Simulation summary

Calculations on a sheet of Ta₃CSe₃ (space group R-3) (2 layers) with rVV10 yield a work function of 4.78 eV.
With rVV10, we obtain for an As(Sb) center (site 2 of 2) in GeSbF₅ (space group P1) (1 in 4) a lattice constant a of 5.812 Å, a lattice constant b of 6.279 Å, a lattice constant c of 7.323 Å, a mean distance from the doped site to its 5 nearest neighbours of 2.150 Å and a change in volume per atom of 1.314 %.
With MGGAC, we obtain for Cd3S2Te (space group Imm2) a theoretical smallest direct gap of 1.605 eV.
With r²SCAN-L, we obtain for a neutral Al vacancy (site 1 of 5) in InAl5P4Sb2 (space group P3m1) (48-atom cell, from the pure elements) (remark: doubtful: it includes the strain energy of another functional's geometry) a defect formation energy of 3.45 eV.
With PBEsol, we obtain for a Ti(Pd)× center (site 3 of 5) in TiPd₁₄Sn (space group P4/mmm) (32-atom cell, from the pure elements) a defect formation energy of -2.46 eV.
With r2SCAN, we obtain for Pb5SnSe6 (space group P2/m) an energy of formation of -0.63 eV per atom.
With r2SCAN, we obtain for Al₁₃Ge₂P₁₀Sb₅ (space group C2) (far pair) a lattice constant a of 12.71 Å, a lattice constant b of 16.93 Å, a lattice constant c of 9.013 Å and a shortest distance between the two Ge atoms of 5.018 Å.
Calculations on the (010) surface plane of CaRhZn (space group Pnma) (6.6 Å film) with HSE06 (remark: doubtful: it includes the strain energy of another functional's geometry) yield a surface energy of 1.00 J/m².